DFT results

Task: estimate the DFT (PBE) result for Li2Cu2HfS4 (P-42m).
Answer: D_calc 4.00 g/cm3 and cohesive energy of the solid 4.22 eV/atom

Task: estimate the DFT (r2SCAN) result for Eu2LuBe2Si4 (Amm2).
Answer: D_calc 6.01 g/cm3, cohesive energy of the solid 4.45 eV/atom and total density of states (TDOS) at E_F 0.53 per eV per atom

Task: estimate the r²SCAN+rVV10 result for Cu2HgSCl2 (C2/m).
Answer: D_calc 5.70 g/cm3, energy relative to competing phases 35 meV per atom and cohesive energy of the solid 2.98 eV/atom

Q: What does DFT (r2SCAN) give for Mo8P5 (Pm)?
A: The D_calc is 8.24 g/cm3, the energy relative to competing phases is 31 meV per atom, the cohesive energy of the solid is 5.28 eV/atom and the total density of states (TDOS) at E_F is 0.54 per eV per atom.